Calculated properties

r2SCAN run on beta-Ga2O3, Ge–Fe complex (Ge_Ga–Fe_Ga), energetically preferred configuration in each charge state (remark: the supercell may bias an open shell's anisotropy; not checked against measurements) finished: slope of the formation energy with tensile biaxial strain in the (001) plane (charge 0) = -73 meV/%, slope of the formation energy with tensile strain under uniaxial stress along [100] (charge 0) = -15 meV/%
HSE06 on r2SCAN geometries run on AlAs (F-43m) with Si on 1.56% of the Al sites (3.4×10²⁰ cm⁻³), periodic array of neutral dopants, at the undoped r2SCAN lattice, no spin-orbit coupling (remark: not checked against measurements) finished: shift of the valence band edge on doping (aligned at the host's cores) = -0.013 eV, spectral weight kept by the valence band edge = 99 %, share of the valence band edge on Si = 0.2 %, shift of the conduction band edge on doping (aligned at the host's cores) = -0.046 eV, spectral weight kept by the conduction band edge = 99 %, share of the conduction band edge on Si = 2.6 %
r2SCAN run on zinc-blende BP [F-43m], interstitial K (K_i) (remark: this charge state isn't settled) finished: distance from the K atom to its nearest neighbour, B (charge 0) = 2.32 Å
ωB97M-V/C-PCM//B3LYP-D4 run on low-k OSG Si-C scission by 2 HF (aqueous, cluster model Si(OSiH3)2(OH)-CH3), associative route in 1 M pre-associated etchant with 3 extra explicit solvent waters (remark: this method missed its lab check) finished: Gibbs energy barrier at 25 °C (largest rise from the reactants or any minimum reached first) = 184.2 kJ/mol, log10 of the Eyring rate per bond in s⁻¹ (25 °C, 1 mol/L of preassociated etchant) = -19.5